compound  symmetry  functional  magnetic moment per atom [μB/atom]
Hf2CoOs  Fm-3m  DFT-r2SCAN  0.26
V<sub>3</sub>Cr<sub>2</sub>C<sub>2</sub>H<sub>4</sub>  #139  DFT-PBE  0.00